| compound | symmetry | case | theory | remark | result |
|---|---|---|---|---|---|
| MoSi₂ | - | [33̄1] step on the (110) surface, C11b structure, unreconstructed, one layer high, from the vicinal (4 3 -3) surface with terraces 7.9 Å wide | DFT-PBEsol | the same calculation in r2SCAN+rVV10 missed its lab check | step formation energy per period 1119 meV; step formation energy per length 143.1 meV/Å |
| Cu | Fm3̄m, No. 225 | [11̄2] step on the (110) surface, no reconstruction, monolayer-high, from the (13 11 1̄) vicinal surface with 12.4 Å wide terraces | RPBE on rescaled PBEsol geometries | the same calculation in r2SCAN+rVV10 missed its lab check | step formation energy per period 121 meV; step formation energy per length 26.8 meV/Å |
| NTi | Fm3̄m, No. 225 | [010] step on the (100) surface, no reconstruction, monolayer-high, from the (201) vicinal surface with 4.2 Å wide terraces | r²SCAN+rVV10 on rescaled PBEsol geometries | this method missed its lab check | step formation energy per period 1225 meV; step formation energy per length 289.4 meV/Å |
| Al₃Sc | - | A-type step on the (111) surface, L12 structure, unreconstructed, one layer high, from the vicinal (223) surface with terraces 11.6 Å wide, lowest-energy edge termination in PBEsol at midway chemical potentials, whose least coordinated atom is Sc with 7 neighbours, with 0.33 more Sc atoms per period than the crystal and its terraces would have | RPBE on rescaled PBEsol geometries | the same calculation in r2SCAN+rVV10 missed its lab check | step formation energy per period (chemical potentials midway between the pure elements' limits) 405 meV; step formation energy per length (chemical potentials midway between the pure elements' limits) 69.2 meV/Å; step formation energy per period (Al-rich, at pure Al's chemical potential) 694 meV; step formation energy per period (Sc-rich, at pure Sc's chemical potential) 115 meV |
| AlNi | Pm3̄m, No. 221 | step (edge ∥ [011]) on the (100) surface (Al termination), vicinal (2 1̄ 1), 4.0 Å terraces, step height one layer, no reconstruction, stoichiometric, lowest-energy PBEsol edge termination at mid-range μ, minimum edge CN = 6 on Al | r²SCAN+rVV10 on rescaled PBEsol geometries | this method missed its lab check | step formation energy per period 521 meV; step formation energy per length 129.0 meV/Å |
| Al | Fm-3m | B step (close-packed, with a triangular microfacet) on the (111) surface, unreconstructed, one layer high, from the vicinal (553) surface with terraces 10.7 Å wide | LDA on rescaled PBEsol geometries | the same calculation in r2SCAN+rVV10 missed its lab check | step formation energy per period 261 meV; step formation energy per length 92.5 meV/Å |
| NiSi2 | - | A step (close-packed, with a square microfacet) on the (111) surface, fluorite structure, unreconstructed, terrace ending in a whole Si-Ni-Si layer, one layer high, from the vicinal (112) surface with terraces 8.8 Å wide, lowest-energy edge termination in PBEsol at midway chemical potentials, whose least coordinated atom is Si with 5 neighbours, stoichiometric | RPBE on rescaled PBEsol geometries | the same calculation in r2SCAN+rVV10 missed its lab check | step formation energy per period 625 meV; step formation energy per length 161.5 meV/Å |
| Ru | P6₃/mmc, No. 194 | [0001] step on the (101̄0) surface, monolayer-high step on the unreconstructed (31̄2̄0) vicinal surface, 6.7 Å wide terraces with closely spaced top two planes, edge termination second lowest in PBEsol energy, with 5-fold coordinated Ru as its least coordinated atom | r²SCAN+rVV10 on rescaled PBEsol geometries | this method missed its lab check; run without spin, though a magnetic state lies lower | step formation energy per period 1151 meV; step formation energy per length 270.6 meV/Å |
| Pb | Fm3̄m, No. 225 | close-packed B-type step (triangular microfacet) on the (111) surface, no reconstruction, monolayer-high, from the (332) vicinal surface with 16.1 Å wide terraces | LDA on rescaled PBEsol geometries | the same calculation in r2SCAN+rVV10 missed its lab check; not converged with the slab's thickness or the k-mesh | step formation energy per period 120 meV; step formation energy per length 34.7 meV/Å |
| AlRu | Pm3̄m, No. 221 | [11̄0] step on the (110) surface, unreconstructed single-layer step, vicinal (4 4 1̄) surface, terrace width 11.9 Å, second most stable edge termination in PBEsol at mid-range chemical potentials, lowest-coordinated atom Ru (CN 7), deficit of 0.5 Al atoms per period relative to bulk and terraces | DFT-PBEsol | the same calculation in r2SCAN+rVV10 missed its lab check | step formation energy per period (chemical potentials midway between the pure elements' limits) 1619 meV; step formation energy per length (chemical potentials midway between the pure elements' limits) 384.5 meV/Å; step formation energy per period (Ru-rich, at pure Ru's chemical potential) 1312 meV; step formation energy per period (Al-rich, at pure Al's chemical potential) 1926 meV |
| CoSi₂ | - | A-type step on the (111) surface, fluorite-type, no reconstruction, one-trilayer-high step from the (335) vicinal surface, 11.9 Å wide terraces with full Si-Co-Si termination, edge termination ranked third in stability by PBEsol at the midpoint of the chemical potential range, minimum coordination number 4 (on Co), Si-deficient by 1 atom per period with respect to the crystal and its terraces | RPBE on rescaled PBEsol geometries | the same calculation in r2SCAN+rVV10 missed its lab check | step formation energy per period (chemical potentials midway between the pure elements' limits) 1143 meV; step formation energy per length (chemical potentials midway between the pure elements' limits) 300.1 meV/Å; step formation energy per period (Co-rich, at pure Co's chemical potential) 825 meV; step formation energy per period (Si-rich, at pure Si's chemical potential) 1461 meV |
| Co | P63/mmc | close-packed steps (A and B in turn) on the (0001) surface, unreconstructed, one layer high, from the vicinal (01-16) surface with terraces 6.4 Å wide, mean of two alternating steps | RPBE on rescaled PBEsol geometries | the same calculation in r2SCAN+rVV10 missed its lab check | step formation energy per period 388 meV; step formation energy per length 154.4 meV/Å |